First-principles data

Task: estimate the HSE06 with spin-orbit coupling where it matters, at 300 K result for orthorhombic GeS (Pnma).
Answer: electron density-of-states effective mass (HSE06) 0.35 mₑ

Task: estimate the HSE06 with spin-orbit coupling where it matters, at 300 K result for Si6As8Se3 (P31m).
Answer: electron density-of-states effective mass (HSE06) 2.51 mₑ